Simulation summary

With RPBE, we obtain for a single W adatom on Al(111) (remark: the same calculation in r2SCAN+rVV10 missed its lab check on barriers; functionals disagree on its spin) a hopping barrier along the easiest diffusion direction of 0.201 eV and an exchange diffusion barrier with a surface atom of 0.075 eV.

Calculations on the Sn_Si–O_i pair in α-quartz silica (space group P3221) (charge +1, spin 1/2, about C1 symmetry, nucleus: O with 1 O at 1.32 Å and 1 Si at 1.74 Å, 1.32 Å from the atom with the most spin) with HSE06 hybrid DFT yield a p-projected spin magnetization within the atom's PAW sphere of 0.327 electrons.

With r2SCAN meta-GGA, we obtain for an O atom (neighbours In at 2.14 Å (which has 7 O), In at 2.15 Å (5 O), In at 2.21 Å (6 O), In at 2.41 Å (6 O); 2.91 Å from the defect) at an O vacancy holding two H (charge 0; as two H on metals; the missing O was bonded to 4 In; nearest metals In at 2.1 Å, In at 2.2 Å, In at 2.6 Å, In at 2.6 Å and In at 3.5 Å) in amorphous In-Ga mixed oxide with a molar In-to-Ga ratio of 2:1 (remark: such values missed their lab check; a learned potential made the glass) an oxygen-17 quadrupolar coupling C_Q of 3.89 MHz and a quadrupolar asymmetry parameter ηQ of 0.34.

With r2SCAN meta-GGA, we obtain for an In atom (neighbours O at 2.05, 2.09, 2.13, 2.17 and 2.21 Å; nearest metal Zn at 3.03 Å; 4.07 Å from the defect) at an O vacancy (charge +1; the missing O was bonded to 3 In and 1 Zn; nearest metals Zn at 1.9 Å, In at 2.1 Å, In at 2.4 Å, In at 2.7 Å and Zn at 3.6 Å) in amorphous In-Ga-Zn-O (In:Ga:Zn = 1:1:2) (remark: a learned potential made the glass; it may ionize in a larger cell; this form is never the stable one in HSE06) a l = 0 component of the spin population in the atom's PAW augmentation sphere of 0.008 electrons, a p-projected spin density integrated over the atomic PAW sphere of 0.003 electrons and a d-orbital spin population in the atom's PAW sphere of 0.001 electrons.

With HSE06 hybrid DFT, we obtain for interstitial Mo in monoclinic HfO2 (space group P21/c) (charge +1, spin 1/2, about C1 symmetry, nucleus: O with 4 Hf at 2.14 to 2.36 Å, 2.82 Å from the atom with the most spin) a principal component of A(¹⁷O) with the smallest absolute value of -19.9 MHz, an oxygen-17 hyperfine interaction tensor eigenvalue with the middle absolute value of -19.9 MHz, an oxygen-17 hyperfine interaction tensor eigenvalue farthest from zero of -37.4 MHz and a core contribution to the ¹⁷O Fermi contact term of 4.33 MHz.

Calculations on the gas-phase reaction e + WF(NH2) → NH2⁺ + WF + 2e with r²SCAN-D4//ωB97X-D3(BJ) (remark: not checked against measurements; a ground state's spin is unsure) yield a thermochemical threshold at 0 K of 15.09 eV.

With optB88-vdW//r²SCAN+rVV10, we obtain for the reaction NMe3 → C3H8N* + H* (by C-H scission; NMe3 = trimethylamine) on pristine W(110) (1.13 nm² periodic slab model) (remark: not checked against measurements) a ΔE_rxn (separated reactants → adsorbed products, surface annealed) of -1.91 eV.

Calculations on the reaction Rh(acac)(cod)* + O* → Rh(cod)* + CH3C(O)2CHC(CH3)O* on Rh(211) (acac: acetylacetonate, cod: 1,5-cyclooctadiene) with harmonic transition-state theory on rev-vdW-DF2 (remark: this method missed its lab check on barriers; a lower path, on which other bonds change too, may exist; only an estimate, as no saddle converged) yield a common logarithm of the rate constant of the forward reaction in s⁻¹ per site, at 200 °C and unit coverages of -5.7, a common logarithm of the rate constant of the forward reaction in s⁻¹ per site, at 300 °C and unit coverages of -2.5, a common logarithm of the rate constant of the forward reaction in s⁻¹ per site, at 400 °C and unit coverages of -0.2 and a log10 of the reverse rate constant in s⁻¹ at 300 °C, per site at unit coverages of -6.7.

Calculations on the point defect P_Ga in zincblende gallium arsenide (space group F-43m) (net magnetization 0 μB (q = +2), 1 μB (q = +1)) with r2SCAN meta-GGA (remark: such values missed their lab check) yield a lattice relaxation energy in charge state +2, starting from the relaxed structure of charge state +1 of 0.18 eV, a Huang-Rhys parameter for charge state +2, from the relaxed geometry of charge state +1 of 9.5, an effective vibrational energy ħΩ of the charge +2 state along the +2/+1 configuration coordinate of 18 meV, a lattice relaxation energy in charge state +1, starting from the relaxed structure of charge state +2 of 0.18 eV, a Huang-Rhys parameter for charge state +1, from the relaxed geometry of charge state +2 of 9.6 and an effective vibrational energy ħΩ of the charge +1 state along the +2/+1 configuration coordinate of 18 meV.

Calculations on a substitutional nitrogen impurity (N_O) in an amorphous oxide of In and Ga in the atomic ratio 1:1 (first shell of the O site before the defect is introduced: Ga at 2.02 Å, In at 2.09, 2.17 and 2.33 Å) with HISS (remark: a learned potential made the glass; not checked against measurements, and a related check on crystals missed; a single hole may be bound too weakly; one site in one model) yield a donor level (0/+1) below Ec of 1.74 eV, an acceptor level (−1/0) below Ec of 2.09 eV, a donor level (0/+1) above Ev of 2.05 eV and an acceptor level (−1/0) above Ev of 1.70 eV.

Calculations on the reaction OctPO3H2 → C8H18O3P* + H* (by O-H scission; OctPO3H2 = octylphosphonic acid) on pristine Ru(0001) (1.57 nm² periodic slab model) with RPBE//r²SCAN+rVV10 (remark: r2SCAN+rVV10 missed its lab check on barriers; crowded by its periodic images) yield an Ea from the adsorbed state of 0.55 eV and an apparent activation energy relative to the separated reactants of 0.98 eV.

With PBE0-D3(BJ)/SMD//B3LYP-D4 with 12 explicit outer waters, we obtain for the aqueous equilibrium [Ti(OH)(H2O)5]³⁺ ⇌ [TiO(H2O)5]²⁺ + H⁺ (remark: the same calculation in ωB97M-V/SMD missed its lab check; the method's mean absolute error on like measurements is 2.2 log units) an acid dissociation constant (pKa) at 25 °C of -3.0.

With r2SCAN meta-GGA, we obtain for an O atom (bonded to 2 In and 1 Ga; 3.05 Å from the defect) at interstitial H (charge -1; as a hydroxyl; nearest metals In at 2.5 Å, In at 2.6 Å, In at 2.6 Å, Ga at 2.9 Å and In at 3.0 Å) in amorphous In-Ga-Zn oxide (In:Ga:Zn = 1:2:1) (remark: not checked against measurements; a learned potential made the glass; it may ionize in a larger cell; metals trap two of the electrons, and in HSE06 such forms are almost never as stable as charge +1; includes a lasting rearrangement of the glass; without the cell's charged background, about 0.2 eV higher per unit of positive charge; with the core hole its sign may differ) an initial-state O 1s core-level shift (CLS) from the mean O binding energy in the defect-free film of -0.31 eV and an initial-state chemical shift of the O 1s XPS binding energy from the same atom's defect-free value of -0.02 eV.

With r²SCAN on r²SCAN+rVV10 geometries, we obtain for one CO2 molecule in phosphorus-doped oxide (PSG) with 1 P per 8 Si (Si32P4O74 cell) (at one supercell's bottleneck, ringed by 7 Si, 1 P and 8 O atoms and centred 2.04 Å from the nearest atom of the empty host, with a closest C–O contact of 2.48 Å) (remark: not checked against measurements; the glass is a bond-switching model) a gas permeation barrier, taken as the maximum insertion energy along the easiest path through the glass with respect to the free gas of 1.32 eV and an activation energy for diffusion, from the most stable site to the top of the easiest path through the glass of 1.46 eV.

With one-shot HSE06 on r²SCAN+rVV10 orbitals and geometries, we obtain for a free-standing (001) slab of polar orthorhombic (Pca21) Hf0.5Zr0.5O2 with 2 cation layers (spontaneous polarization along c, Hf/Zr/Hf/Zr plane sequence, top and bottom surfaces each with 2 H2O added per 26 Å²) (remark: not checked against measurements; it may have no barrier to the lower form; sensitive to the arrangement of H; only metastable; the k-mesh can miss a band edge) an ionization energy (IE) of the surface toward which the polarization points of 6.23 eV, an ionisation potential at the negatively polarised face of 6.55 eV, an electron affinity χ of the positively poled surface of 0.69 eV, an electron affinity (negative polarization face) of 1.01 eV and a theoretical energy gap (counting any surface states) of 5.5 eV.

With HSE06 (partly with r²SCAN force constants) + T-matrix and Boltzmann transport, we obtain for Al on Zn's site in wurtzite ZnO (space group P63mc) (charge +1, no free-carrier scattering, 1e20 defects/cm³) (remark: the same calculation in r2SCAN missed its lab check on dopants that give free carriers; the longest shear waves are probably too slow) a mean phonon-defect scattering rate at 0.5 THz (mass perturbation only) of 0.0037 ns⁻¹ and a mean phonon-defect scattering rate at 1 THz (mass perturbation only) of 0.053 ns⁻¹.